Calculated properties

CoNiCu [I4mm], (110) surface, 8.7 Å film by MACE-MPA-0 (machine-learned potential) -> E_surf 2.04 J m-2